Simulation summary

Calculations on CH₃CHOH on Ru(0001) with preadsorbed ethylbenzene (1.3 molecules/nm²) (1.59 nm² cell, PhEt: ethylbenzene) with r²SCAN+rVV10//rev-vdW-DF2 (remark: the same calculation in rev-vdW-DF2 missed its lab check on clean surfaces; the clean surface's cell may differ in width) yield a coverage-induced change in adsorption energy from the clean surface (positive if weaker) of 0.23 eV.
With r²SCAN+rVV10//rev-vdW-DF2, we obtain for MoCp adsorbed on Mo(110) precovered with 10.7 O per nm² (cell cross-section 1.12 nm^2) (remark: the same calculation in rev-vdW-DF2 missed its lab check on clean surfaces; the layer has a lower arrangement that the search missed; it binds differently on the clean surface) a coverage-induced change in adsorption energy from the clean surface (positive if weaker) of 0.21 eV.